When Ba3La3AlGa2Si3 in C2 is calculated with r²SCAN, the mean distance d_avg of the 7 nearest atoms from the Ba site is 3.450 Å.